DFT results

With GGA-PBEsol, we obtain for trigonal yttrium zinc aluminum phosphide YZn₄Al₄P₈ [#156] a proportion of the expansion from γ > 0 modes offset by γ < 0 modes at 300 K in PBEsol of 17 %. With GGA-PBEsol, we obtain for monoclinic LaB₂C₄ [#15] a proportion of the expansion from γ > 0 modes offset by γ < 0 modes at 300 K in PBEsol of 0.0 %. Calculations on zinc-blende CdSe [F-43m] with GGA-PBEsol yield a proportion of the expansion from γ > 0 modes offset by γ < 0 modes at 300 K in PBEsol of 58 %. Calculations on tetragonal ordered Cs₀.₅Li₀.₅Br₀.₅Cl₀.₅ [#129] with GGA-PBEsol yield a proportion of the expansion from γ > 0 modes offset by γ < 0 modes at 300 K in PBEsol of 0.0 % and an adiabatic dT/dP at T = 300 K (DFT-PBEsol) of 35.4 K/GPa. Calculations on tetragonal Li₄PdHg₂Cd intermetallic [#139] with GGA-PBEsol yield a proportion of the expansion from γ > 0 modes offset by γ < 0 modes at 300 K in PBEsol of 0.0 %. With GGA-PBEsol, we obtain for rhombohedral thallium bismuth telluride Tl₃BiTe₃ [#161] a proportion of the expansion from γ > 0 modes offset by γ < 0 modes at 300 K in PBEsol of 0.0 % and an adiabatic dT/dP at T = 300 K (DFT-PBEsol) of 17.6 K/GPa.